Calculated properties

When ZnTi3C2 MAX phase (compare: mixture) is calculated with BEEF-vdW, the formation energy in BEEF-vdW is -0.660 eV per atom, the spread of the formation energy over BEEF-vdW's ensemble is 0.137 eV per atom, the spread of the energy above the mixture of its competing phases is 18 meV per atom and the share of the ensemble in which it lies below the mixture of its competing phases is 36 %.
We ran BEEF-vdW on trigonal AlSiCN (P3m1) (compare: mixture) and found that its formation energy in BEEF-vdW is -0.758 eV per atom, its spread of the formation energy over BEEF-vdW's ensemble is 0.190 eV per atom, its spread of the energy above the mixture of its competing phases is 6 meV per atom and its share of the ensemble in which it lies below the mixture of its competing phases is 0.00 %.
We ran BEEF-vdW on orthorhombic NaClO4 (compare: mixture) (remark: relaxed again to a volume 9% larger than its try's) and found that its formation energy in BEEF-vdW is -0.537 eV per atom, its spread of the formation energy over BEEF-vdW's ensemble is 0.102 eV per atom, its spread of the energy above the mixture of its competing phases is 81 meV per atom and its share of the ensemble in which it lies below the mixture of its competing phases is 1 %. Experiment gives it a formation enthalpy of -385 kJ/mol, or -0.665 eV/atom.